Fm-3m NdSe(100) on Fm-3m TiC(100); r2SCAN+rVV10; separation work: 1.30 J m⁻²; minimum atom–atom distance between film and substrate: 2.75 angstrom; contact potential difference Φ(NdSe) − Φ(TiC): -2.07 eV
orthorhombic CrB4(001) on a tetragonal Co2B(211) substrate; r2SCAN+rVV10; separation work: 4.57 J m⁻²; minimum atom–atom distance between film and substrate: 1.76 angstrom; contact potential difference Φ(CrB4) − Φ(Co2B): -0.306 eV